Computed values

r2SCAN meta-GGA predicts that the Sc-Rh-Zn compound Sc₂RhZn (Pmma) has an imaginary part of the dielectric constant due to interband transitions at 3 eV of 9.7 and an imaginary part of the dielectric constant due to interband transitions at 5 eV of 10.
r2SCAN meta-GGA predicts that the Ti-Fe-Al compound TiFe₆Al (P4/mmm) has an imaginary part of the dielectric constant due to interband transitions at 3 eV of 16 and an imaginary part of the dielectric constant due to interband transitions at 5 eV of 6.9.
r2SCAN meta-GGA gives the Ca-Ni-Rh compound CaNi₂Rh₃ (P6/mmm) an imaginary part of the dielectric constant due to interband transitions at 0.5 eV of 96, an imaginary part of the dielectric constant due to interband transitions at 0.75 eV of 71, an imaginary part of the dielectric constant due to interband transitions at 1 eV of 56, an imaginary part of the dielectric constant due to interband transitions at 1.25 eV of 42, an imaginary part of the dielectric constant due to interband transitions at 1.5 eV of 33 and an imaginary part of the dielectric constant due to interband transitions at 2 eV of 24.
r2SCAN meta-GGA predicts that the chromium aluminum carbide Cr₃AlC₂ (P6₃/mmc) has an imaginary part of the dielectric constant due to interband transitions at 3 eV of 14 and an imaginary part of the dielectric constant due to interband transitions at 5 eV of 11.